1. ZrO2:(Gd,Nb) in the polar Pca2₁ phase, on 3.12% and 3.12% of cation sites respectively, relaxed lattice parameters and positions (zero stress), one Zr30GdNbO64 SQS, no configurational averaging: DFT (PBEsol) (remark: not checked against measurements) one third of the trace of the optical dielectric tensor 5.55
2. gaseous Ni(C2H4)(CO), name: carbonyl(ethylene)nickel: ωB97M-V//ωB97X-D3(BJ) (remark: not checked against measurements; unsure, as CCSD(T) disagrees; the double hybrid and the other functionals disagree) vertical IE 7.23 eV, adiabatic IP 6.74 eV
3. Ca2SnGe2 (P4/mbm, tetragonal), structure optimized with r2SCAN: DFT (PBEsol) product of bulk resistivity and electron mean free path for current along a, with constant mean free path 17.1 ×10⁻¹⁶ Ω m², (ρ₀λ)_c, constant mean free path 24.1 ×10⁻¹⁶ Ω m², constant-mean-free-path ρλ (harmonic mean over the three principal axes) 18.9 ×10⁻¹⁶ Ω m²
4. the reaction C2* → 2 C* on Ru(0001): rev-vdW-DF2 carbon–carbon distance in the transition structure (bond being broken) 2.03 angstrom, imaginary frequency of the transition state (magnitude, rigid slab) 366 1/cm, net adsorbate charge at the transition state from Bader analysis -0.99 e, change in forward activation energy on including zero-point energy -0.05 eV
5. pristine TiN(100), C atom (bonded to H, C and N; 3.0 Å above the adsorbate-free surface's top heavy atom) of intact adsorbed imidazole, 0.86 nm⁻² coverage: r2SCAN ΔSCF on r2SCAN+rVV10 geometries (remark: not checked against measurements) initial-state part of the C 1s shift (relative to C bonded to H, C and N in gaseous imidazole, 1.37 and 1.37 Å from its heavy neighbours, after adding the adsorbate-free surface's work function) 1.19 eV
6. atomic Cl adsorbed on Si(100)-(2×1), with one Cl on each dimer atom, adsorbate density 0.85 nm^-2: r2SCAN+rVV10 (remark: a bond of the surface opens) deformation energy of the substrate 2.58 eV, interaction energy between the deformed adsorbate and the deformed surface -4.18 eV, ΔE_c,nl on adsorption (nonlocal dispersion term) -0.20 eV, change in zero-point vibrational energy on adsorption 0.04 eV, maximum adsorbate vibrational wavenumber (harmonic approximation) 518 1/cm
7. aqueous GeH2-Si on an edge of a ten-atom cage cut from silicon and capped with H, as on a (100) face, with Si elsewhere, reactant, before attack at the bond written as a dash: B3LYP-D4/C-PCM d(Ge–Si) for the bond to the leaving group 2.396 angstrom
8. gaseous InEt2Cl⁻, doublet, anion of: chlorodiethylindium: ωB97X-D3(BJ) ZPVE 3.506 eV
9. an isolated pair of neutral Tc and Au atoms, lowest electronic state found, spin-unrestricted: scalar-relativistic MP2 (remark: unlike r2SCAN's) number of unpaired electrons (n_α − n_β) at r = 1.5 Å 2, number of unpaired electrons (n_α − n_β) at r = 1.6 Å 2
10. 5-layer stack of InSe in AbbA CaaC AbbA CaaC AbbA stacking, stacking sequence read from the bottom up, capital letters denote anions: DFT-LDA (remark: not checked against measurements; the LDA lacks long-range dispersion) interlayer adhesion energy per interface 10.19 meV/Å^2
11. baddeleyite-type HfO2, Mo_Hf defect, charge 0, spin 1, about C1 symmetry, nucleus: O with 1 Mo at 2.01 Å and 2 Hf at 2.06 to 2.15 Å, 2.01 Å from the atom with the most spin: HSE06 hybrid DFT ¹⁷O hyperfine coupling (A_xx + A_yy + A_zz)/3 -1.41 MHz, electron–nuclear dipolar coupling constant T for ¹⁷O (A∥ = A_iso + 2T) -2.58 MHz, quadrupolar coupling constant χ of oxygen-17 -2.43 MHz, asymmetry parameter η 0.74, Voronoi atomic spin population ρ 0.051 electrons, p-orbital spin population in the atom's PAW sphere 0.017 electrons
12. clean Mo(110) surface versus an a-SiO2 surface with 4.1 OH groups per nm², initial uptake of triethylaluminium after the inhibitor aniline (100 Pa; a layer with a one-molecule gap in each cell wherever it stays), 10 Pa precursor partial pressure: transition-state theory on r2SCAN+rVV10 (no better than guessing on published processes) (remark: this method missed its lab check on sticking probabilities; first steps on ideal surfaces, not a film's selectivity; one patch of a glass that a learned potential made; the slab has a lower form; this approach missed its lab check on selectivity; uptake on Mo(110) may be too high) log10(R_Mo(110)/R_SiO2) for uptake at 150 °C 0.0, log10(R_Mo(110)/R_SiO2) for uptake at 250 °C 0.0
13. bare (0001) surface of α-Al2O3, ordered monolayer of the sulfonic acid C6H6O3S (R-SO3H → RSO3* + H*, R = phenyl, H* on a surface anion): rev-vdW-DF2 (remark: this kind of calculation missed its lab check; at one density or more, includes a rearrangement of the surface) most stable coverage by energy per molecule (among 2.56, 3.41 and 5.11) 2.56 molecules/nm²
14. 4H-SiC, Co_i defect, net magnetization 1 μB (q = 0), 0 μB (q = -1): DD-r2SCAN (remark: one charge is never the lowest (negative U); such values missed their lab check) Franck–Condon energy E_FC in final charge state 0, from the ground-state geometry of initial charge state -1 0.36 eV, S (q = 0, from the q = -1 geometry) 5.3, effective phonon energy at charge 0, 0/-1 configuration coordinate 60 meV, Franck–Condon energy E_FC in final charge state -1, from the ground-state geometry of initial charge state 0 0.34 eV, S (q = -1, from the q = 0 geometry) 4.9, effective phonon energy at charge -1, 0/-1 configuration coordinate 60 meV
15. InAl7N8 (Cm, monoclinic), Cl_i defect, atomically ordered alloy: DD-RSH-CAM (remark: a lower state may be missing; not converged with the cell's size; a charge may not be stable; this method missed its lab check on levels) emission FWHM at 300 K for hole capture in charge state -1 0.66 eV
16. Cl-covered Al3Ta(110) surface with Al termination (atomic Cl adlayer), surface cell area 1.4 nm²: rev-vdW-DF2 (remark: not checked against measurements; the surface itself rearranges; may be far too high, as forms that rebuild the surface were set aside) adsorbate formation energy averaged over the layer, 12.9 nm⁻², with the chemical potential set by Cl2(g) -1.75 eV